{"compound": "barium magnesium cadmium oxide Ba3Mg2CdO6", "space_group": "C2", "method": "optPBE-vdW", "energy of mixing from BaMgO2 and BaCdO2 in the P3121 structure [meV/atom]": 0.689}
{"compound": "barium magnesium cadmium oxide Ba3MgCd2O6", "space_group": "C2", "method": "WC", "energy of mixing from BaMgO2 and BaCdO2 in the P3121 structure [meV/atom]": 1.419}